Calculated properties

Q: What does r²SCAN with half a core hole give for an O atom (of a hydroxyl; neighbours In at 2.22 Å (which has 5 O), In at 2.26 Å (5 O), In at 2.27 Å (6 O); H at 1.002 Å; 1.0 Å from the defect) at interstitial H (charge +1; as a hydroxyl; nearest metals In at 2.5 Å, In at 2.6 Å, In at 2.7 Å, In at 2.8 Å and Zn at 2.9 Å) in amorphous indium zinc oxide with an atomic In:Zn ratio of 5:1 (remark: such values missed their lab check; a learned potential made the glass)?
A: The O K-edge XANES onset shift (same atom, with defect minus without) is 1.60 eV and the O K-edge XAS centroid shift vs. the same atom in the defect-free structure is 1.84 eV.

Task: estimate the r²SCAN with half a core hole result for an O atom (neighbours Ga at 1.82 Å (which has 4 O), Zn at 1.89 Å (3 O), Ga at 1.91 Å (4 O); 2.81 Å from the defect) at an O vacancy (charge 0; the missing O was bonded to 2 Ga and 1 Zn; nearest metals Zn at 1.4 Å, Ga at 1.7 Å, Ga at 3.0 Å, Ga at 3.1 Å and Ga at 3.4 Å) in amorphous Ga-Zn oxide (Ga:Zn = 1:1) (remark: such values missed their lab check; a learned potential made the glass).
Answer: O K-edge XANES onset shift (same atom, with defect minus without) -0.20 eV and O K-edge XAS centroid shift vs. the same atom in the defect-free structure -0.03 eV

Task: estimate the r²SCAN with half a core hole result for an O atom (of a hydroxyl; neighbours Ga at 1.94 Å (which has 4 O), Zn at 2.11 Å (4 O), Zn at 2.14 Å (4 O); H at 0.974 Å; 0.97 Å from the defect) at interstitial H (charge +1; as a hydroxyl; nearest metals Ga at 2.4 Å, Zn at 2.5 Å, Zn at 2.6 Å, Ga at 2.8 Å and Ga at 3.1 Å) in amorphous gallium zinc oxide with an atomic Ga:Zn ratio of 2:1 (remark: such values missed their lab check; a learned potential made the glass).
Answer: O K-edge XANES onset shift (same atom, with defect minus without) 2.44 eV and O K-edge XAS centroid shift vs. the same atom in the defect-free structure 1.07 eV

Task: estimate the r²SCAN with half a core hole result for an O atom (of a hydroxyl; neighbours Zn at 2.12 Å (which has 5 O), In at 2.18 Å (5 O), In at 2.34 Å (6 O); H at 0.987 Å; 0.99 Å from the defect) at interstitial H (charge +1; as a hydroxyl; nearest metals In at 2.5 Å, Zn at 2.5 Å, In at 2.6 Å, In at 2.8 Å and In at 3.0 Å) in a-In–Ga–Zn–O with cation ratio In:Ga:Zn = 4:1:1 (remark: such values missed their lab check; a learned potential made the glass).
Answer: O K-edge XANES onset shift (same atom, with defect minus without) 2.10 eV and O K-edge XAS centroid shift vs. the same atom in the defect-free structure 1.14 eV

Q: What does r²SCAN with a full core hole give for a hydroxyl's O at interstitial H (charge +1) in low-density a-InGaZnO4 model with ρ = 4.75 g·cm⁻³ (remark: such values missed their lab check; a learned potential made the glass; some sites aren't minima in HSE06; some sites include a lasting rearrangement of the glass)?
A: The O K-edge onset shift relative to the same atom without the defect, averaged over 33 sites is 1.94 eV, the lowest value over 33 sites of the oxygen K-edge X-ray absorption onset shift, referenced to the same atom without the defect is 1.10 eV, the O K-edge XANES onset shift vs. the same atom without the defect (max of 33 sites) is 2.60 eV, the 1σ spread in the O K-edge onset shift across 33 sites is 0.42 eV, the ΔE_onset at the O K absorption edge (same atom, with defect minus without), mean over the 4 sites with 1 Ga + 1 Zn coordination is 1.65 eV and the mean O K-edge threshold shift with respect to the defect-free structure at the same site, 4 sites bonded to 2 In is 1.85 eV.

Q: What does r²SCAN with half a core hole give for an O atom (neighbours Zn at 1.91 Å (which has 4 O), Zn at 1.98 Å (4 O), In at 2.20 Å (5 O), In at 2.39 Å (6 O); 2.67 Å from the defect) at an O vacancy (charge +2; the missing O was bonded to 3 In and 1 Zn; nearest metals In at 2.2 Å, In at 2.6 Å, Zn at 2.7 Å, In at 2.7 Å and In at 3.3 Å) in a-In–Ga–Zn–O with cation ratio In:Ga:Zn = 2:1:1 (remark: such values missed their lab check; a learned potential made the glass; includes a lasting rearrangement of the glass)?
A: The O K-edge XANES onset shift (same atom, with defect minus without) is 0.00 eV and the O K-edge XAS centroid shift vs. the same atom in the defect-free structure is -0.32 eV.

Q: What does r²SCAN with half a core hole give for an O atom (neighbours Ga at 1.84 Å (which has 4 O), Zn at 1.84 Å (3 O), Ga at 1.87 Å (4 O); 3.2 Å from the defect) at an O vacancy (charge +2; the missing O was bonded to 2 Ga and 1 Zn; nearest metals Ga at 1.8 Å, Zn at 1.9 Å, Ga at 2.7 Å, In at 3.1 Å and Zn at 3.1 Å) in amorphous In-Ga-Zn oxide (In:Ga:Zn = 1:3:6) (remark: such values missed their lab check; a learned potential made the glass)?
A: The O K-edge XANES onset shift (same atom, with defect minus without) is -0.17 eV and the O K-edge XAS centroid shift vs. the same atom in the defect-free structure is 0.12 eV.

Task: estimate the r²SCAN with half a core hole result for an O atom (neighbours Ga at 2.00 Å (which has 5 O), Zn at 2.01 Å (4 O), In at 2.06 Å (4 O), Zn at 2.06 Å (4 O); 1.72 Å from the defect) at an O vacancy (charge +2; the missing O was bonded to 2 In and 2 Zn; nearest metals Zn at 2.2 Å, In at 2.2 Å, Zn at 2.6 Å, In at 2.6 Å and Ga at 3.3 Å) in a-In–Ga–Zn–O with cation ratio In:Ga:Zn = 5:1:6 (remark: such values missed their lab check; a learned potential made the glass).
Answer: O K-edge XANES onset shift (same atom, with defect minus without) -0.40 eV and O K-edge XAS centroid shift vs. the same atom in the defect-free structure -0.69 eV

Q: What does r²SCAN with a full core hole give for an O atom (of a hydroxyl; neighbours Zn at 1.99 Å (which has 4 O), Zn at 2.13 Å (4 O), Zn at 2.16 Å (5 O); H at 0.987 Å; 0.99 Å from the defect) at interstitial H (charge +1; as a hydroxyl; nearest metals Zn at 2.3 Å, Zn at 2.5 Å, Zn at 2.5 Å, Zn at 2.6 Å and Ga at 2.8 Å) in a-In–Ga–Zn–O with cation ratio In:Ga:Zn = 2:1:3 (remark: such values missed their lab check; a learned potential made the glass)?
A: The O K-edge XANES onset shift (same atom, with defect minus without) is 1.86 eV and the O K-edge XAS centroid shift vs. the same atom in the defect-free structure is 0.81 eV.

Q: What does r²SCAN with a full core hole give for an O atom (of a hydroxyl; neighbours Ga at 1.95 Å (which has 4 O), Ga at 2.24 Å (5 O), In at 2.24 Å (6 O); H at 0.995 Å; 0.99 Å from the defect) at interstitial H (charge +1; as a hydroxyl; nearest metals Ga at 2.4 Å, Ga at 2.5 Å, Ga at 2.6 Å, In at 2.8 Å and Ga at 2.8 Å) in amorphous In-Ga oxide (In:Ga = 1:5) (remark: such values missed their lab check; a learned potential made the glass)?
A: The O K-edge XANES onset shift (same atom, with defect minus without) is 1.99 eV and the O K-edge XAS centroid shift vs. the same atom in the defect-free structure is 1.25 eV.

Task: estimate the r²SCAN with a full core hole result for an O atom (neighbours In at 2.15 Å (which has 5 O), In at 2.21 Å (5 O), In at 2.22 Å (5 O), In at 2.38 Å (6 O); 2.33 Å from the defect) at an O vacancy (charge 0; the missing O was bonded to 2 In and 1 Ga; nearest metals Ga at 1.6 Å, In at 2.0 Å, In at 2.6 Å, In at 3.1 Å and In at 3.4 Å) in amorphous indium gallium oxide with an atomic In:Ga ratio of 2:1 (remark: such values missed their lab check; a learned potential made the glass).
Answer: O K-edge XANES onset shift (same atom, with defect minus without) -0.17 eV and O K-edge XAS centroid shift vs. the same atom in the defect-free structure -0.33 eV

Task: estimate the r²SCAN with half a core hole result for an O atom (neighbours Zn at 1.92 Å (which has 4 O), In at 2.07 Å (5 O), In at 2.10 Å (6 O), In at 2.42 Å (6 O); 1.86 Å from the defect) at an O vacancy (charge +2; the missing O was bonded to 3 In and 1 Zn; nearest metals Zn at 1.9 Å, In at 2.3 Å, In at 2.6 Å, In at 2.7 Å and In at 3.2 Å) in amorphous indium zinc oxide with an atomic In:Zn ratio of 2:1 (remark: such values missed their lab check; a learned potential made the glass).
Answer: O K-edge XANES onset shift (same atom, with defect minus without) 0.47 eV and O K-edge XAS centroid shift vs. the same atom in the defect-free structure 0.07 eV